DFT results

Within DFT (r2SCAN), LaTiBN [P4/nmm] is found to have a formation energy of -0.9 eV atom⁻¹. Within CHGNet 0.3.0 (machine-learned potential), HgCd3Te4 [Amm2] (on the lattice of HgZn3Te4) is found to have a lowest zone-center optical phonon frequency (negative if imaginary) of -28.84 cm-1. Y$_2$GaCu$_3$O$_6$ [#12] was studied in hybrid DFT (HSE06), where its calculated VBM–CBM gap equals 3.4 eV. Within r²SCAN+D3(BJ), SiP [#166] (+2% biaxial (0001) strain at constant perpendicular cell length) is found to have a strain energy of 10.72 meV/atom and a ⟨σ$_∥$⟩ (tension positive) of 4.139 GPa. CsRb2Au3As2 [R-3m] was studied in PET-OMAD-S+D3(BJ) (machine-learned potential), where its atomic volume equals 27 Å³/atom. Heusler ZrNi$_2$In [#225] was studied in DFT (r2SCAN), where its density of states N(E) averaged over approximately E$_F$ ± 0.2 eV equals 0.774 states/eV per atom and its average electron speed at the Fermi level equals 3.528 10⁵ m/s. CrNi5 [P4/mmm] was studied in MEAM (force field), where its bulk modulus equals 185 GPa. Ta5WCN5 [P3m1] was studied in DFT (PBEsol), where its formation energy equals -1.0 eV atom⁻¹.